Computed values

[GFN1-xTB (tight binding)] TaMoPt₂Se₈ (P6̄m2) (remark: doubtful: it relaxed to a cell whose proportions differ from the given one's by over 8%): N(E) within ~0.4 eV of EF = 0.698 states/eV per atom
[r²SCAN] Li₂PbGeS₄ (P4̄2₁m): N(E) within ~0.4 eV of EF = 0.201 states/eV per atom, ΔE vs. I4̄2m order = 295.2 meV atom⁻¹
[PBE] WS₃ (P6/mmm): N(E) within ~0.4 eV of EF = 0.513 states/eV per atom
[PBEsol] RuO2 (Pa-3): N(E) within ~0.4 eV of EF = 0.486 states/eV per atom, G_Hill = 162.2 GPa, VRH Young's modulus = 415.2 GPa, elastic stiffness constant C11 = 505.2 GPa, elastic stiffness constant C12 = 218.1 GPa, elastic stiffness constant C44 = 176.1 GPa [observed: C44 144 GPa (cubic Pa-3, Brillouin scattering)]
[PBE] HfTiV2O8 (Cmm2), +2.4% uniaxial strain along [100], other dimensions held: N(E) within ~0.4 eV of EF = 0.369 states/eV per atom, largest local magnetic moment (spin contribution) = 1.164 μB, applied uniaxial stress (σ > 0 for tension) = 9.338 GPa
[r²SCAN] Fe15Co (Pm-3m): N(E) within ~0.4 eV of EF = 0.629 states/eV per atom, spin polarization near EF = -42.23 %, largest local magnetic moment (spin contribution) = 2.617 μB
[PBEsol] Ti₆VSiC₄ (P6̄m2), +3% biaxial strain in the (10-10) plane, other dimensions held: N(E) within ~0.4 eV of EF = 0.544 states/eV per atom, spin polarization near EF = 2.68 %, largest local magnetic moment (spin contribution) = 0.844 μB, average in-plane normal stress (+ tensile, − compressive) = 10.92 GPa
[r²SCAN] Ag3CuAl8 (C222), +1.6% biaxial strain in the (001) plane: N(E) within ~0.4 eV of EF = 0.313 states/eV per atom, average in-plane normal stress (+ tensile, − compressive) = 2.039 GPa